Simulation summary

compound  method  remark  migration barrier of the pair of substitutional Mo and a vacancy on Rh sites (along [1-10]) [eV]  migration barrier of the pair of substitutional Mo and a vacancy on Rh sites (along [11-1]) [eV]  migration barrier of the Mo interstitial or interstitialcy (along [1-10]) [eV]  migration barrier of the Mo interstitial or interstitialcy (along [11-1]) [eV]
Mo GB diffusion in fcc Rh (along the Σ3(112)[11̄0] STGB)  DFT-PBEsol  the same calculation in r2SCAN missed its lab check  1.28  1.37  0.77  0.80